Simulation summary

Q: What does PW91 give for a (11-20) film of Sb (about 9 Å thick) (remark: doubtful)?
A: The density of electronic states g(E) within roughly 0.2 eV on either side of the Fermi level is 0.198 states/eV per atom.

Task: estimate the PBEsol result for a (10-10)-oriented Al3Cu2Ni surface [P-3m1, trigonal] (7.1 Å thick film).
Answer: density of electronic states g(E) within roughly 0.2 eV on either side of the Fermi level 0.361 states/eV per atom

Task: estimate the PBEsol result for FeB-type TiSi [Pnma, orthorhombic].
Answer: density of electronic states g(E) within roughly 0.2 eV on either side of the Fermi level 0.287 states/eV per atom

Q: What does rVV10 give for MgSiTe3 [R3m, rhombohedral]?
A: The density of electronic states g(E) within roughly 0.2 eV on either side of the Fermi level is 0.505 states/eV per atom.